compound; case; functional; remark; mean initial-state ΔEB(O 1s) relative to the same atoms with no defect [eV]
amorphous In-Ga oxide (In:Ga = 1:2); "12 O atoms (those within 4 Å of the defect) at an O vacancy (charge 0; the missing O was bonded to 2 In and 1 Ga; nearest metals Ga at 1.5 Å, In at 1.8 Å, In at 2.3 Å, Ga at 3.4 Å and Ga at 3.4 Å)"; r²SCAN; "not checked against measurements; a learned potential made the glass"; 0.05
amorphous In-Zn mixed oxide with a molar In-to-Zn ratio of 1:2; "12 O atoms (those within 4 Å of the defect) at interstitial H (charge -1; as H on metal; nearest metals Zn at 1.8 Å, In at 2.0 Å, Zn at 2.8 Å, Zn at 3.0 Å and In at 3.0 Å)"; r²SCAN; "not checked against measurements; a learned potential made the glass; usually not the lowest form at this charge; without the cell's charged background, about 0.2 eV higher per unit of positive charge"; -0.17
amorphous Ga-Zn mixed oxide with a molar Ga-to-Zn ratio of 5:1; "15 non-hydroxyl O atoms (those within 4 Å of the defect) at interstitial H (charge +1; as a hydroxyl; nearest metals Ga at 2.4 Å, Ga at 2.4 Å, Ga at 2.6 Å, Zn at 2.7 Å and Zn at 3.1 Å)"; r²SCAN; "not checked against measurements; a learned potential made the glass; without the cell's charged background, about 0.2 eV higher per unit of positive charge"; 0.11
amorphous indium gallium zinc oxide with an atomic ratio of In:Ga:Zn = 1:3:2; "12 O atoms (those within 4 Å of the defect) at an O vacancy holding one H (charge +1; as H on metal; the missing O was bonded to 2 Ga and 1 Zn; nearest metals Ga at 1.8 Å, Ga at 1.9 Å, Zn at 2.2 Å, Ga at 2.9 Å and Zn at 3.4 Å)"; r²SCAN; "not checked against measurements; a learned potential made the glass; without the cell's charged background, about 0.2 eV higher per unit of positive charge"; 0.08
amorphous-phase Ga2O3; "13 O atoms (those within 4 Å of the defect) at an O vacancy (charge +2; the missing O was bonded to 3 Ga; nearest metals Ga at 1.9 Å, Ga at 2.2 Å, Ga at 2.9 Å, Ga at 3.0 Å and Ga at 3.2 Å)"; r²SCAN; "not checked against measurements; a learned potential made the glass; includes a lasting rearrangement of the glass; without the cell's charged background, about 0.2 eV higher per unit of positive charge"; 0.24
amorphous indium gallium zinc oxide with an atomic ratio of In:Ga:Zn = 3:1:1; "19 O atoms (those within 4 Å of the defect) at an O vacancy with one H 2.9 Å away (charge -1; as H on metal; the missing O was bonded to 2 In, 1 Ga and 1 Zn; the metals nearest to the vacant site are In at 1.4 Å, Ga at 1.7 Å, In at 2.5 Å, Zn at 2.5 Å and In at 3.6 Å)"; r²SCAN; "not checked against measurements; a learned potential made the glass; metals trap two of the electrons, and in HSE06 such forms are almost never as stable as charge +1; without the cell's charged background, about 0.2 eV higher per unit of positive charge"; -0.02
amorphous In-Ga mixed oxide with a molar In-to-Ga ratio of 2:1; "11 O atoms (those within 4 Å of the defect) at interstitial H (charge -1; as H on metal; nearest metals In at 1.9 Å, In at 2.3 Å, Ga at 3.0 Å, Ga at 3.1 Å and In at 3.2 Å)"; r²SCAN; "not checked against measurements; a learned potential made the glass; usually not the lowest form at this charge; without the cell's charged background, about 0.2 eV higher per unit of positive charge"; -0.14
amorphous In-Ga mixed oxide with a molar In-to-Ga ratio of 1:5; "10 non-hydroxyl O atoms (those within 4 Å of the defect) at interstitial H (charge -1; as a hydroxyl; nearest metals Ga at 2.4 Å, In at 2.6 Å, Ga at 2.6 Å, Ga at 2.9 Å and In at 3.2 Å)"; r²SCAN; "not checked against measurements; a learned potential made the glass; metals trap two of the electrons, and in HSE06 such forms are almost never as stable as charge +1; includes a lasting rearrangement of the glass; without the cell's charged background, about 0.2 eV higher per unit of positive charge"; 0.09
amorphous indium gallium zinc oxide with an atomic ratio of In:Ga:Zn = 5:1:6; "12 O atoms (those within 4 Å of the defect) at an O vacancy holding one H (charge +1; as H on metal; the missing O was bonded to 2 In and 2 Zn; nearest metals In at 1.8 Å, In at 2.1 Å, Zn at 2.4 Å, Zn at 2.7 Å and Zn at 2.9 Å)"; r²SCAN; "not checked against measurements; a learned potential made the glass; includes a lasting rearrangement of the glass; without the cell's charged background, about 0.2 eV higher per unit of positive charge"; 0.12
amorphous Ga-Zn mixed oxide with a molar Ga-to-Zn ratio of 2:1; "17 O atoms (those within 4 Å of the defect) at an O vacancy with one H 2.8 Å away (charge -1; as H on metal; the missing O was bonded to 2 Ga and 1 Zn; the metals nearest to the vacant site are Ga at 1.5 Å, Ga at 1.5 Å, Zn at 2.6 Å, Ga at 3.5 Å and Zn at 3.5 Å)"; r²SCAN; "not checked against measurements; a learned potential made the glass; metals trap two of the electrons; without the cell's charged background, about 0.2 eV higher per unit of positive charge"; -0.23
amorphous In-Zn mixed oxide with a molar In-to-Zn ratio of 1:5; "13 non-hydroxyl O atoms (those within 4 Å of the defect) at interstitial H (charge +1; as a hydroxyl; nearest metals Zn at 2.2 Å, Zn at 2.3 Å, Zn at 2.4 Å, Zn at 2.5 Å and Zn at 2.6 Å)"; r²SCAN; "not checked against measurements; a learned potential made the glass; without the cell's charged background, about 0.2 eV higher per unit of positive charge"; 0.04
amorphous indium gallium zinc oxide with an atomic ratio of In:Ga:Zn = 1:1:4; "17 O atoms (those within 4 Å of the defect) at an O vacancy with one H 2.9 Å away (charge -1; as H on metal; the missing O was bonded to 4 Zn; the metals nearest to the vacant site are Zn at 1.1 Å, Zn at 1.6 Å, Zn at 2.2 Å, Zn at 3.2 Å and Zn at 3.3 Å)"; r²SCAN; "not checked against measurements; a learned potential made the glass; metals trap two of the electrons, and in HSE06 such forms are almost never as stable as charge +1; includes a lasting rearrangement of the glass; without the cell's charged background, about 0.2 eV higher per unit of positive charge"; -0.03